| Formula | Space group | Theory | E − E(P41212) [meV/atom] |
|---|---|---|---|
| α-quartz SiO2 | P3121 | PBE | 7.68 |